Simulation summary

When Si_Ga–Ca_Ga in GaN (gallium nitride) (charge 0, C1 symmetry) is calculated with PBEsol at r²SCAN's lattice, the ⟨d(Si–N)⟩ over 2 N neighbors of the defect Si is 1.755 Å.